{"compound": "cubic Sr4NiFe3O12", "space_group": "Im-3m", "method": "r2SCAN+U", "remark": "metallic, and in good metals electrons carry most of the heat", "bulk modulus divided by modulus of rigidity": 1.53, "longitudinal sound velocity [km/s]": 6.97, "transverse sound velocity [km/s]": 4.12, "mean sound velocity vm [km/s]": 4.56, "T_Debye [K]": 606, "lower limit of lattice thermal conductivity [W/m-K]": 1.7}
{"compound": "hexagonal Hf3Cu4Ga2", "space_group": "P-62m", "method": "r2SCAN", "remark": "metallic, and in good metals electrons carry most of the heat", "bulk modulus divided by modulus of rigidity": 2.30, "longitudinal sound velocity [km/s]": 4.57, "transverse sound velocity [km/s]": 2.40, "mean sound velocity vm [km/s]": 2.68, "T_Debye [K]": 320, "lower limit of lattice thermal conductivity [W/m-K]": 0.84}
{"compound": "orthorhombic CoIr2", "space_group": "Cmcm", "method": "r2SCAN", "remark": "metallic, and in good metals electrons carry most of the heat", "bulk modulus divided by modulus of rigidity": 1.74, "longitudinal sound velocity [km/s]": 5.34, "transverse sound velocity [km/s]": 3.05, "mean sound velocity vm [km/s]": 3.38, "T_Debye [K]": 426, "lower limit of lattice thermal conductivity [W/m-K]": 1.1}
{"compound": "rhombohedral MnPd3Pt3", "space_group": "R-3", "method": "r2SCAN", "remark": "metallic, and in good metals electrons carry most of the heat", "bulk modulus divided by modulus of rigidity": 3.07, "longitudinal sound velocity [km/s]": 4.40, "transverse sound velocity [km/s]": 2.09, "mean sound velocity vm [km/s]": 2.36, "T_Debye [K]": 284, "lower limit of lattice thermal conductivity [W/m-K]": 0.79}
{"compound": "monoclinic Sc2Mo2C3", "space_group": "C2/m", "method": "r2SCAN", "remark": "metallic, and in good metals electrons carry most of the heat", "bulk modulus divided by modulus of rigidity": 1.43, "longitudinal sound velocity [km/s]": 7.48, "transverse sound velocity [km/s]": 4.50, "mean sound velocity vm [km/s]": 4.98, "T_Debye [K]": 631, "lower limit of lattice thermal conductivity [W/m-K]": 1.7}
{"compound": "rhombohedral Ba2Mg7", "space_group": "R-3m", "method": "r2SCAN", "remark": "metallic, and in good metals electrons carry most of the heat", "bulk modulus divided by modulus of rigidity": 1.74, "longitudinal sound velocity [km/s]": 4.18, "transverse sound velocity [km/s]": 2.39, "mean sound velocity vm [km/s]": 2.65, "T_Debye [K]": 251, "lower limit of lattice thermal conductivity [W/m-K]": 0.51}
{"compound": "BiAsTe3", "space_group": "P21/m", "method": "r2SCAN+rVV10", "bulk modulus divided by modulus of rigidity": 2.09, "longitudinal sound velocity [km/s]": 2.68, "transverse sound velocity [km/s]": 1.45, "mean sound velocity vm [km/s]": 1.62, "T_Debye [K]": 150, "lower limit of lattice thermal conductivity [W/m-K]": 0.30}
{"compound": "Ir6CuGa5", "space_group": "Cmmm", "method": "r2SCAN", "remark": "metallic, and in good metals electrons carry most of the heat", "bulk modulus divided by modulus of rigidity": 2.56, "longitudinal sound velocity [km/s]": 4.89, "transverse sound velocity [km/s]": 2.48, "mean sound velocity vm [km/s]": 2.78, "T_Debye [K]": 347, "lower limit of lattice thermal conductivity [W/m-K]": 0.96}